Calculations on cleavage fracture on (100) planes in KTaO<sub>3</sub> (No. 221) (cubic ABX3 perovskite lattice) with DFT (r2SCAN) (remark: this method missed its lab check; may depend on the slab's thickness; leaves out plastic flow and lattice trapping) yield a Griffith fracture toughness K_Ic (min. over crack front orientations) of 0.94 MPa m^0.5 and a Griffith fracture toughness K_Ic (max. over crack front orientations) of 0.95 MPa m^0.5.